Simulation summary

Within PBEsol, monoclinic GeGaF5 (C2/c) is found to have an average distance between Ge and its 7 nearest neighbours of 2.555 angstrom.
Within PET-OMAD-S (machine-learned potential), substitutional Sn on the W site in orthorhombic WAlO4 (Cmmm) (1 in 4) is found to have a substitutional energy of 1.6 eV.
tetragonal YCu4 (I4/mmm) was studied in optB86b-vdW, where its DOS within ~0.2 eV of E_F equals 0.441 states/eV per atom.
Within N12, substitutional Ga on the Al site (13-fold site) in φ-Mn3Al10 (1 in 20) (remark: doubtful: it includes the strain energy of another functional's geometry) is found to have a substitutional energy of 0.2 eV.
A neutral Tl vacancy in LiTl2GaF6 (P-3m1) (30-atom cell, from the pure elements) was studied in r²SCAN, where its E_f equals 3.7 eV.
Within PET-OMAD-S (machine-learned potential), the neutral Si vacancy (site 1 of 2) in orthorhombic Ti2Si3 (Fmmm) (30-atom cell, Si-rich) is found to have an E_f of 1.5 eV.
The (100) surface of tetragonal YFe2Ge2 (I4/mmm) (3.9 Å film) was studied in PBEsol, where its workfunction equals 4.3 eV.
Within r²SCAN, the neutral Fe vacancy in hexagonal Fe2Ni7 (P-62m) (27-atom cell) is found to have a DOS within ~0.4 eV of E_F of 0.925 states/eV per atom, a spin polarization around the Fermi energy of -67.85 %, a total spin moment per cell of 28.88 μB and a maximum site-projected spin moment of 3.240 μB.
The neutral In vacancy (site 4 of 8) in trigonal ordered InTe0.375Se0.5S0.125 (P3m1) (48-atom cell, from the pure elements) was studied in LDA (remark: doubtful: it includes the strain energy of another functional's geometry), where its E_f equals 2.9 eV.
The (11-20) surface of hexagonal KYO2 (P6_3/mmc) (5.1 Å film) was studied in PBEsol, where its ionization potential (IP) equals 3.0 eV.
Within vdW-DF, C substituting for O in akimotoite (MgSiO3) (R-3) (1 in 42) (remark: doubtful: it includes the strain energy of another functional's geometry) is found to have a substitutional energy of 8.8 eV.
Within r2SCAN+D3(BJ), the (001) surface of monoclinic AuBiO2 (P2_1/m) (11.8 Å film) is found to have an E_vac − E_CBM of 3.2 eV.
Within r²SCAN, the (110) surface of tetragonal Ag7Cu3 (P4mm) (6.0 Å film) is found to have a mean nearest-neighbour distance of 2.676 angstrom, a vertical distance between the film's topmost and bottommost nuclei of 4.180 angstrom and a closest atom–atom distance of 2.381 angstrom.
Within PBEsol, substitutional In on the Fe site in B2 FeSi (1 in 16) is found to have a DOS within ~0.4 eV of E_F of 0.661 states/eV per atom.
orthorhombic Hf2ZrCo4Si4 (Immm) was studied in r²SCAN, where its lattice parameter a equals 3.743 angstrom, its b lattice parameter equals 6.427 angstrom and its unit-cell parameter c equals 12.56 angstrom.
The (100) surface of tetragonal SrIrBN (P4/nmm) (13.1 Å film) was studied in rMS-RPBEl, where its calculated E_g equals 0.0 eV.